{"formula": "Ba2CPNBr2", "sg": "Cm", "xc": "PET-OMat-S (machine-learned potential)", "formation energy per atom [eV per atom]": -1.34}
{"formula": "Y₄Ru₂Zn₂BC", "sg": "P4/mmm, #123", "case": "1/1 SL", "xc": "DFT (PBEsol)", "formation energy per atom [eV per atom]": -0.33}
{"formula": "K₂ZnCdF₆", "sg": "P4/mmm, #123", "case": "1/1 SL", "xc": "DFT (PBEsol)", "remark": "doubtful", "hole effective mass m_h* harmonically averaged over directions [m_0]": 0.875}
{"formula": "Ta₃Ru", "sg": "Cmcm, #63", "xc": "WC", "calculated E_g [eV]": 0.00}
{"formula": "BaPdRuSi2", "sg": "I-4m2", "xc": "rSCAN", "R(589 nm) [%]": 43.95, "refractive index at 589 nm": 2.775, "optical extinction coefficient at a wavelength of 589 nm": 2.356, "refractive index at 193 nm": 1.760, "optical extinction coefficient at a wavelength of 193 nm": 1.404}
{"formula": "TiWRu₆Al₄", "sg": "Pmma, #51", "case": "2/2 SL", "xc": "DFT (PBEsol)", "electronic density of states near the Fermi level (within about 0.4 eV) [states/eV per atom]": 0.498}
{"formula": "RbZnP", "sg": "P6₃/mmc, #194", "xc": "r2SCAN meta-GGA", "formation energy per atom [eV per atom]": -0.56}
{"formula": "Ba₂CPNIBr", "sg": "Pm, #6", "case": "2/2 SL", "xc": "HSE06 hybrid DFT", "median optical transition energy [eV]": 7.466}
{"formula": "NbMoW6", "sg": "Pmmn", "case": "2 + 2 superlattice", "xc": "r2SCAN meta-GGA", "V/N [Å³/atom]": 16.1}
{"formula": "LaPd₂SbP", "sg": "P4/nmm, #129", "xc": "OFR2", "remark": "doubtful: it includes the strain energy of another functional's geometry", "formation energy per atom [eV per atom]": -1.01}
{"formula": "Pd₆CuAuIn₂", "sg": "C2, #5", "case": "1/1 SL", "xc": "r2SCAN meta-GGA", "formation energy per atom [eV per atom]": -0.38}
{"formula": "Hf₂Ti₂Fe₃Ir", "sg": "P4mm, #99", "case": "2/2 SL", "xc": "DFT-LDA", "remark": "doubtful", "compression modulus [GPa]": 218}
{"formula": "tetragonal BaO₂", "sg": "I4/mmm, #139", "xc": "DFT (PBEsol)", "remark": "doubtful: it relaxed to a cell whose proportions differ from the given one's by over 8%", "CBM effective mass [m_0]": 0.56}
{"formula": "MgNbCo₂", "sg": "Fm3̄m, #225", "xc": "HSE03", "calculated E_g [eV]": 0.00}
{"formula": "HfTiCr₄", "sg": "F4̄3m, #216", "case": "1/1 SL", "xc": "HISS", "v_t (polycrystal) [km/s]": 2.554, "Debye temperature (elastic) [K]": 360.1}
{"formula": "VCo₂Si₃", "sg": "R3m, #160", "xc": "RPA@r2SCAN", "formation energy per atom [eV per atom]": -0.33}
{"formula": "Hg₂Ge₂SeS", "sg": "Pmm2, #25", "case": "1/1 SL", "xc": "optPBE-vdW", "remark": "doubtful: it relaxed to a cell whose proportions differ from the given one's by over 8%", "V/N [Å³/atom]": 28.2}
{"formula": "HfBiTe", "case": "sheet, two layers, turned 180°, Te over Hf", "xc": "rev-vdW-DF2", "electronic density of states near the Fermi level (within about 0.2 eV) [states/eV per atom]": 0.475, "interlayer binding energy E_b of the two sheets [J/m²]": 0.406}
{"formula": "ZnCdSe2", "sg": "R3m", "case": "1 + 1 superlattice", "xc": "DFT (PBEsol)", "V/N [Å³/atom]": 25.2}
{"formula": "Ir₄Co₃Ni₃", "sg": "Pmmn, #59", "case": "2/2 SL", "xc": "PET-OMat-S (machine-learned potential)", "compression modulus [GPa]": 212}
{"formula": "TaNbTe₄", "sg": "P3m1, #156", "case": "4/4 SL", "xc": "rVV10", "electronic density of states near the Fermi level (within about 0.4 eV) [states/eV per atom]": 0.776}
{"formula": "SrYLuH₈", "sg": "Pmmm, #47", "case": "1/1 SL", "xc": "PET-OMAD-S (machine-learned potential)", "compression modulus [GPa]": 43}
{"formula": "Al₂PSb", "sg": "R3̄m, #166", "xc": "r2SCAN meta-GGA", "V/N [Å³/atom]": 19.6}
{"formula": "Ti₅Cr", "sg": "P6̄2m, #189", "xc": "r2SCAN meta-GGA", "V/N [Å³/atom]": 17.0}